Simulation summary

amorphous oxide of indium and aluminum, metal atomic ratio 2:1 by r2SCAN (remark: a learned potential made the glass; not checked against measurements) → mean In Bader charge 1.95 e, mean Al Bader charge 2.58 e, mean O Bader charge -1.44 e